Computed values

When the reaction H2(g) + CH3* → H* + CH4(g) (exchange with a surface group; the molecule's H atom bonds to the surface group's C atom, and the rest of the molecule stays on the surface) at a surface In atom on otherwise clean InAs(110) (a neighbouring As bears H, 1.57 nm² cell) is calculated with r2SCAN+rVV10, the Bader charge on the reacting In atom in the transition state is 0.93 e and the Bader charge on the reacting C atom in the transition state is -0.40 e. We ran r2SCAN+rVV10 on the reaction N2H4(g) → N2H3* + H* (dissociative adsorption; N2H3 goes to the In adatom and H to the N rest atom) at an adatom and the nearest rest atom (bare In and bare N) on 2×2 In adatom structure of clean InN(000-1) (1.30 nm² surface cell) and found that its Bader charge on the reacting In atom in the transition state is 1.38 e and its Bader charge on the reacting H atom in the transition state is 0.49 e.